First-principles data

Ca4Ta2O9 (space group P21/c), interstitial O, in the growth that favours it most | r²SCAN with HSE06 band edges (remark: further charges may be stable) | formation energy with Fermi level at valence band top (charge +2) 0.38 eV | formation energy with Fermi level at valence band top (charge +1) 1.36 eV | formation energy with Fermi level at valence band top (charge 0) 2.26 eV | formation energy with Fermi level at valence band top (charge -1) 5.23 eV | formation energy with Fermi level at valence band top (charge -2) 8.07 eV
rhombohedral Ba4HfO6(01-12) slab (space group R-3c), a half layer of Ba termination above O | DFT-r2SCAN | mean surface energy 0.82 J/m² | mean tensile surface stress averaged over directions 0.8 N/m